At the optB88-vdW level, potassium azide [R-3m, #166] shows an elastic constant C44 of -1.84 GPa.